| compound | case | functional | remark | Hf 4f7/2 chemical shift referenced to the substrate's own Hf 4f7/2 line [eV] |
|---|---|---|---|---|
| clean monoclinic HfO2(-111) slab | surface Hf atom (bonded to 6 O, and to O of the adsorbate; 1.1 Å below the adsorbate-free surface's top heavy atom) beside intact adsorbed N2O, surface coverage 0.76 nm⁻² | PBEsol ΔSCF on r²SCAN+rVV10 geometries | its lab check passed, but had no case like this; less sure for a transition metal in a compound | 0.30 |